| formula | space group | theory | lowest optical phonon frequency at Γ (imaginary shown as negative) [cm^-1] |
|---|---|---|---|
| CoSi₂ | I4/mcm | DFT-HSE06 | 199.7 |